formula  symmetry  case  method  remark  result
KAuSe  Cmcm  -  GGA-PBEsol  -  harmonic average of the effective mass of holes over crystal directions 0.721 m₀
orthorhombic tridymite (SiO$_2$)  C222$_1$  -1% uniaxial deformation along [100]  r²SCAN  doubtful  harmonic average of the effective mass of holes over crystal directions 2.495 m₀
BaSr$_2$CaS$_4$  Cmmm  -1% equibiaxial strain in (001)  GGA-PBEsol  -  harmonic average of the effective mass of holes over crystal directions 0.509 m₀; strain energy 1.995 meV per atom; average in-plane stress (tensile positive) -1.077 GPa
Sn$_2$ZrO$_4$  P4$_2$/mbc  -  r2SCAN+D3(BJ)-ATM  doubtful  harmonic average of the effective mass of holes over crystal directions 1.572 m₀